With DFT-PBE, we obtain for PdNi3GeSi in Pmma, orthorhombic (at 1.5 GPa) a volume of 12.5 Å³/atom. Calculations on Fe4Co3Pd intermetallic in Im-3m, cubic with DFT-PBEsol yield a volume of 11.7 Å³/atom.